formula; space group; case; functional; remark; result
LaPtAuSi2 (100) surface; #129; 12.9 Å thick film; AM05; -; work function 3.9 eV
CdZnTe2; Pmc21; (010) surface, 7.7 Å film; GW (G0W0@r2SCAN); -; calculated band gap 3.2 eV
stannite Cu2HgSnSe4; #121; niobium substitutional on tin, 1 out of 4; r2SCAN+rVV10; doubtful: it includes the strain energy of another functional's geometry; substitution energy -0.3 eV
V4SbSe8; #119; neutral vanadium-on-selenium antisite defect (7-fold site), 26-atom supercell, referenced to the pure elements; HSE06; doubtful: it includes the strain energy of another functional's geometry; formation energy 0.5 eV
Sn4SSe7; Cm; sheet, 2 layers; SCAN; doubtful; electron affinity 5.3 eV
VSnS3Te; P3m1; neutral Sn vacancy, 24-atom cell; PBEsol+DMFT; -; "largest lasting moment of a d shell in the paramagnet 1.252 μB; largest instantaneous moment of a d shell 2.145 μB"
Pt7Cu5; P4mm; -; EAM (force field); -; "elastic constant C44 86.06 GPa; Poisson's ratio (Hill average) 0.368"
NbMoS4; -; two-dimensional crystal, at an in-plane biaxial strain of +4%; r2SCAN+rVV10; -; density of states within about 0.4 eV of the Fermi level 0.457 states/eV per atom